Computed values

Q: What does r²SCAN give for the substitutional Ni-F pair (both on Cu sites) in Cu (copper) (#225) (108-site supercell, pair separation 2.07 Å, lattice-site separation 2.53 Å, 4 common host neighbors)?
A: The magnetic moment of Ni is 0.36 μB and the magnetic moment of F is 0.02 μB.